DFT results

## ZrRa4O6 (R-3c, no. 167)
r2SCAN results
net magnetic moment: 0.00 μB per atom

## Rh2TeO6 (Pnnm, no. 58)
r²SCAN+U results
density: 7.32 g/cm³
energy above competing phases: -4 meV/atom

## GaTa (Cmmm, no. 65)
r2SCAN results
formation energy: -0.17 eV per atom

## orthorhombic BaCl2
optB86b-vdW results
density: 4.01 g/cm³
energy above competing phases: -2675 meV/atom
experiment: density 3.86 g/cm³ (orthorhombic, 298 K)

## Al4CdSb4S (I-4, no. 82), temperature: 600, bands: hse06, carriers: holes, doping: 19
AMSET without the carriers' screening of phonons (r²SCAN's bands fitted to HSE06's, with spin-orbit coupling) results
Seebeck coefficient with 10¹⁹ holes per cm³ at 600 K by AMSET: 466 μV/K
peak power factor with holes at 600 K by AMSET: 25.0 μW/(cm K²)
peak power factor with holes at 600 K by AMSET along the best axis: 25.8 μW/(cm K²)
ratio of the best axis's peak power factor with holes at 600 K by AMSET to the worst axis's at that doping: 1.1
peak figure of merit with holes at 600 K for an assumed lattice: 0.88

## La2CaSb2(3 1 0) surface (P4/mbm, no. 127)
r²SCAN+rVV10 results
surface energy: 1.01 J/m²

## rhombohedral Bi2Te3 (R-3m, no. 166)
phonons at Γ and the response to a field (r²SCAN+rVV10) results
static permittivity, as AMSET was given it: 73.5
polar phonon's effective energy: 16 meV

## AlCo3Zr3 (Cmcm, no. 63)
r2SCAN results
formation energy: -0.33 eV per atom

## GaSbSe3 (Pnma)
r²SCAN, without spin-orbit coupling, over all directions results
mean electron effective mass: 0.60 electron masses

## Y3PrS6 (P2_1/m, no. 11)
r²SCAN+rVV10 results
density: 4.21 g/cm³
energy above competing phases: -10 meV/atom

## Pd3SrO4 (Pm-3n, no. 223)
r2SCAN results
density: 7.83 g/cm³
energy above competing phases: -87 meV/atom
cohesive energy: 4.49 eV/atom
states at Fermi level: 0.14 per eV per atom

## Ga2Si2O7 (C2/c, no. 15), temperature: 300, grain: 20
HSE06 results
mean lattice thermal conductivity with one isotope of each element at 300 K by the Boltzmann equation in HSE06: 13.30 W/(m K)
share of the heat-carrying phonons' scattering that is by four-phonon collisions at 300 K by the Boltzmann equation in HSE06: 8.8 %
free path beyond which half of the heat is carried at 300 K by the Boltzmann equation in HSE06: 118.7 nm